Q: What does HSE06 on r2SCAN geometries give for germanium [Fd-3m] ((100) equi-biaxial tensile straining with free Poisson relaxation perpendicular to the plane) (remark: not checked against measurements)?
A: The theoretical biaxial strength estimated at the peak-stress strain from r2SCAN is 10.7 GPa.

Q: What does PBEsol give for Ir [Fm-3m] (in biaxial tension in (111), equal strains in the plane, free along its normal) (remark: not checked against measurements; in r2SCAN an instability sets in before the peak)?
A: The theoretical biaxial strength at the first true-stress peak is 46.6 GPa and the in-plane equibiaxial strain ΔL/L0 at the stress peak is 13 %.

Q: What does PBEsol give for silicon nitride [P63/m] (beta-Si3N4 lattice, stretched by the same strain along two orthogonal axes in (11-20), thickness free to change) (remark: not checked against measurements; in r2SCAN an instability sets in before the peak; the crystal gives way abruptly)?
A: The theoretical biaxial strength at the first true-stress peak is 45.8 GPa and the in-plane equibiaxial strain ΔL/L0 at the stress peak is 16.2 %.

Task: estimate the RPBE result for tungsten [Im-3m] ((111) equi-biaxial tensile straining with free Poisson relaxation perpendicular to the plane) (remark: not checked against measurements; in r2SCAN an instability sets in before the peak).
Answer: theoretical biaxial strength at the first true-stress peak 47.2 GPa and in-plane equibiaxial strain ΔL/L0 at the stress peak 20 %

Task: estimate the r2SCAN result for tantalum metal [Im-3m] ((110) equi-biaxial tensile straining with free Poisson relaxation perpendicular to the plane) (remark: not checked against measurements; in r2SCAN an instability sets in before the peak).
Answer: theoretical biaxial strength at the first true-stress peak 15.9 GPa, in-plane equibiaxial strain ΔL/L0 at the stress peak 12 % and theoretical strength as a fraction of the biaxial elastic modulus 0.056

Q: What does PBEsol give for gallia [C2/m] (β-gallia type, b < c < a setting, β = 104°, biaxially strained with εxx = εyy ≥ 0 and σzz = 0, z normal to (001)) (remark: not checked against measurements; in r2SCAN an instability sets in before the peak)?
A: The theoretical biaxial strength at the first true-stress peak is 26.0 GPa and the in-plane equibiaxial strain ΔL/L0 at the stress peak is 10.5 %.